[r2SCAN] H at the asymmetric 52.2° grain boundary (3 -4 0)/(2 -11 10) (Σ75) in fcc Rh, lowest arrangement found, 3.69 solute atoms per nm²: min. H-Rh interatomic distance, d_min = 1.75 Å, mean QTAIM charge of the H solute atoms = -0.13 e, average Voronoi volume of the H solute atoms = 9.5 Å3